At the r2SCAN meta-GGA level, FeCoSi (P63/mmc) shows a saturation magnetic polarisation Js of 1.14 T and a spin polarization at EF of -46 %. According to r2SCAN meta-GGA, Cu3Cr9Se16 (R3m) has a saturation magnetic polarisation Js of 0.52 T and a spin polarization at EF of 61 %. According to r2SCAN meta-GGA, V4ZnGa3 (Pmna) has a saturation magnetic polarisation Js of 0.048 T and a spin polarization at EF of 2 %. At the r2SCAN meta-GGA level, VNi4Pd2 (P1) shows a saturation magnetic polarisation Js of 0.19 T and a spin polarization at EF of -31 %. At the r2SCAN+rVV10 level, Cs3Sr2CeSe6 (C2/m) shows a saturation magnetic polarisation Js of 0.026 T and a spin polarization at EF of -57 %. According to r2SCAN meta-GGA, MnPd3Cu3 (P63/m) has a saturation magnetic polarisation Js of 0.57 T and a spin polarization at EF of -17 %. At the r2SCAN meta-GGA level, NiCu (Pnma) shows a saturation magnetic polarisation Js of 0.28 T and a spin polarization at EF of -53 %. At the r2SCAN meta-GGA level, Cs2AgPdO4 (Amm2) shows a saturation magnetic polarisation Js of 0.060 T.